Computed values

4H-SiC sample with 10^19.3 aluminum impurity atoms per cubic centimeter, grown at an anion share of 1 and a temperature of 1750 °C
functional: r²SCAN
log₁₀ of the free-hole density n_h in cm⁻³: 18.54
log10 of the compensating charge concentration in cm⁻³: 13.13
dopant chemical potential relative to saturation: -0.747 eV

zinc-doped GaSb with a dopant concentration of 10^18.83 cm⁻³, annealed at 400 °C after growth at 400 °C, an anion share of 0.6 and a hydrogen partial pressure of 10^−1 bar
functional: HSE (33% exact exchange) defect energies in mass action
log₁₀ of the free-hole density n_h in cm⁻³: 18.83
dopant chemical potential relative to saturation: -0.522 eV